Simulation summary

ordered GeS$_{0.5}$Se$_{0.5}$, 2D slab / GGA-PBE (remark: doubtful: the k-points may have missed a band edge, or a crossing of bands) / CBM depth below vacuum 3.36 eV
(100) Mo$_2$W$_3$Nb$_2$ surface (C2/m, no. 12), film 4.9 angstroms in thickness / GGA-PBE / DOS within ~0.2 eV of E$_F$ 1.361 states/eV per atom
CuSnO$_2$ (P4mm, no. 99), 2D slab, N = 3 layers / PBE+U+D3 / electron work function 4.89 eV
ordered Al$_{0.5}$In$_{1.5}$PO$_5$ (P1, no. 1) / r²SCAN (remark: doubtful) / average electron effective mass 1.08 mₑ